When the zirconium telluride Zr5Te [Cmmm, #65] (8 GPa) is calculated with HSE06, the atomic volume is 21 Å³ per atom.